gaseous 1-methoxy-2-methyl-2-propanol (Hmmp), C atom (bonded to 3 H and O), isolated molecule
functional: r2SCAN ΔSCF on r2SCAN+rVV10 geometries
C 1s binding energy (referenced to the vacuum level, calibrated to one measured line): 292.32 eV
XPS chemical shift of C 1s vs. C bonded to 4 H in CH₄(g): 1.47 eV
initial-state contribution to the carbon 1s chemical shift from carbon with 4 bonded hydrogen neighbours in CH₄ vapour: 1.90 eV
screening term in ΔEB(C 1s) relative to C bound to 4 H in CH₄(g): -0.43 eV

pristine CoSi₂(111) terminated by a complete Si–Co–Si triple layer, C atom (in CO; bonded to O, and to Co of the surface) of reacted Co(CO)3(NO) (split into C2CoNO3 (on Co and Si) and CO (on Co)), coverage 0.91 per nm²
functional: r2SCAN ΔSCF on r2SCAN+rVV10 geometries
remark: its lab check passed, but had no case like this; other products may be lower
EB(C 1s) (EF = 0, calibrated to one experimental line): 285.99 eV

amorphous SiO₂ with 4.1 OH groups/nm², C atom (in a molecule with no bond to the surface; bonded to H, O and C) of intact adsorbed butanal, coverage 0.69 per nm²
functional: PBEsol ΔSCF on r2SCAN+rVV10 geometries
remark: its lab check passed, but had no case like this; one small patch, and a learned potential made the glass; the surface is metastable, as it has a lower form; at best metastable, as a reacted form is lower; less sure, as electrons probably drifted into a level that the hole pulls down
C 1s core-electron binding energy (CEBE) from the adsorbate-free substrate's vacuum level on a scale anchored to one measured line: 293.72 eV

pristine (1̄11) facet of m-HfO₂, C atom (in C2H6N; bonded to 3 H and N; C-N 1.45 Å) of reacted SiMe2(NMe2)2 (split into C4H12NSi (on Hf and O) and C2H6N (on Hf)), coverage 0.76 per nm²
functional: r2SCAN ΔSCF on r2SCAN+rVV10 geometries
remark: its lab check passed, but had no case like this; other products may be lower
C 1s core-electron binding energy (CEBE) from the adsorbate-free substrate's vacuum level on a scale anchored to one measured line: 290.43 eV

bare Pt(111) slab, C atom (in C9H9O3Ru; bonded to 2 H, C and Ru; C-C 1.44 Å, C-Ru 2.20 Å) of the adsorbed product of the step Ru(dmbd)(CO)3 → C9H9O3Ru* + H* (Ru(dmbd)(CO)3 dissociates at a C-H bond of one of the diene's methyls; dmbd = 2,3-dimethylbutadiene), coverage 0.94 per nm²
functional: r2SCAN ΔSCF on r2SCAN+rVV10 geometries
remark: its lab check passed, but had no case like this; the program warned about the relaxation's electronic state; the product may have lower forms
EB(C 1s) (EF = 0, calibrated to one experimental line): 283.31 eV

bare Ir(111), C atom (bonded to H and 2 O) of intact adsorbed HCOOH, coverage 0.98 per nm²
functional: PBEsol ΔSCF on r2SCAN+rVV10 geometries
EB(C 1s) (EF = 0, calibrated to one experimental line): 287.39 eV

bare Mo(110), C atom (bonded to 2 H and 2 C) of intact adsorbed butanal, coverage 0.89 per nm²
functional: r2SCAN ΔSCF on r2SCAN+rVV10 geometries
remark: its lab check passed, but had no case like this
EB(C 1s) (EF = 0, calibrated to one experimental line): 285.05 eV

metal-insulator-metal stack of monoclinic (010) HfO₂ with (001) TiN electrodes, added C atom (bonded to 1 Ti at 2.03 Å and 3 Hf at 2.06 to 2.44 Å; 2.2 Å into the monoclinic HfO2(010) from the electrode's outer plane) at C on O's site (2.2 Å into the monoclinic HfO2(010) from the electrode's outer plane) in a stack
functional: r2SCAN ΔSCF
remark: atoms' shifts narrowly missed their lab check; one small model of the interface; the stack has a lower, rebuilt form; includes a wider rearrangement of the stack; the oxide's binding energies are probably too high
EB(C 1s) relative to EF, calibrated to one measured peak: 281.29 eV